Computed values

CdCl2-type CoCl2 (R-3m) by rev-vdW-DF2 -> largest atomic spin magnetic moment 2.481 μ_B; vs expt.: ordered moment = 3.1 μB (rhombohedral, for Co, neutron diffraction)
Al4AgNi7Ti4 (P-43m) by DFT (PBEsol) -> bulk modulus 173 GPa
AlNb3C (Cmcm) by TM -> average DOS within approximately ±0.4 eV of the Fermi level 0.466 states/eV per atom
SnSr4O6 (R-3c), bismuth-for-tin substitution, substitution level 1/4 by DFT-LDA -> net μ_spin per cell 0.987 μ_B, largest atomic spin magnetic moment 0.150 μ_B
(100) AlGa3Ba surface (I4mm), t_film = 11.4 Å by rev-vdW-DF2 (remark: doubtful: it includes the strain energy of another functional's geometry) -> surface formation energy 0.82 J m-2
Mg4La3Sc (P4/mmm), Li substituting for Mg (9-fold site), 6.25% Li by r2SCAN meta-GGA -> unit-cell edge length a 3.846 Å, lattice constant c 15.81 Å, mean dopant–neighbour distance over the 9 closest atoms 3.300 Å, relative change in volume per atom -0.127 %
(010) SnZnCu2SeTe3 surface (Cm), t_film = 4.2 Å by HSE06 hybrid DFT -> calculated band gap 1.55 eV
(100) ZnAcAsO surface (P4/nmm), t_film = 8.3 Å by HSE06 hybrid DFT -> calculated band gap 1.73 eV
GeSi5C2 (P3m1), nitrogen-for-carbon substitution (next to 4 Si), substitution level 1/8 by DFT (PBEsol) -> average DOS within approximately ±0.4 eV of the Fermi level 0.267 states/eV per atom
BaPt2Au3 (P6/mmm), neutral Ba vacancy, 36-atom cell by r2SCAN meta-GGA -> average outward breathing displacement of the defect's nearest neighbours -0.046 Å, largest displacement magnitude among host-lattice atoms 0.179 Å
Al5NiMo2 (P4/mmm), tungsten-for-molybdenum substitution (next to 12 Al), substitution level 1/8 by DFT (PBEsol) -> average DOS within approximately ±0.4 eV of the Fermi level 0.661 states/eV per atom, spin polarization near the Fermi level -2.33 %, net μ_spin per cell 0.295 μ_B, largest atomic spin magnetic moment 0.049 μ_B
(11-20) Pb2MgS2Se surface (P3m1), t_film = 8.1 Å by WC (remark: doubtful: it includes the strain energy of another functional's geometry) -> surface formation energy 0.54 J m-2
AlB2-type yttrium diboride by DFT (PBEsol) -> average DOS within approximately ±0.4 eV of the Fermi level 0.347 states/eV per atom
ScHfN (P3m1) by r2SCAN meta-GGA -> average volume per atom 15.8 Å3/atom
MoSi7C8 (P3m1), boron-for-carbon substitution (site 2 of 8), 4.17% B doping by GFN1-xTB (tight binding) -> average DOS within approximately ±0.4 eV of the Fermi level 0.205 states/eV per atom
(11-20) LuNaSe2 surface (R-3m), t_film = 6.0 Å by r²SCAN+SOC -> surface formation energy 0.90 J m-2
Co4LaB4 (P42/n) by DFT-LDA (remark: doubtful: it includes the strain energy of another functional's geometry) -> E_form -0.52 eV atom⁻¹
NiRh2Ti (P4/mmm), neutral nickel vacancy, 32-atom cell, chemical potentials of the pure elements by r²SCAN+rVV10 -> defect formation energy 2.40 eV
Zn4SrSi3 (P4/mmm), neutral zinc vacancy, supercell of 32 atoms by BEEF-vdW -> average DOS within approximately ±0.4 eV of the Fermi level 0.247 states/eV per atom
(100) Cu2MgSiS4 surface (I-42m), t_film = 10.8 Å by DFT (PBEsol) -> calculated band gap 1.27 eV; vs expt.: bulk Cu2MgSiS4 (orthorhombic, Pmn21): band gap = 3.2 eV
(100) ScLa2Te2S2 surface (I4/mmm), t_film = 11.9 Å by HSE06 hybrid DFT (remark: doubtful) -> average DOS within approximately ±0.2 eV of the Fermi level 0.302 states/eV per atom
ScZrZn2 (P4/mmm) by rev-vdW-DF2 (remark: doubtful: it includes the strain energy of another functional's geometry) -> E_form -0.34 eV atom⁻¹
Ga4In3AsSb6 (Cm), neutral indium-on-antimony antisite defect (site 1 of 6), supercell of 42 atoms by DFT (PBEsol) (remark: doubtful) -> net μ_spin per cell 0.297 μ_B, largest atomic spin magnetic moment 0.031 μ_B
MoVSe4 (Pmma) by r²SCAN+rVV10 -> average DOS within approximately ±0.4 eV of the Fermi level 0.383 states/eV per atom, spin polarization near the Fermi level -25.43 %, largest atomic spin magnetic moment 0.983 μ_B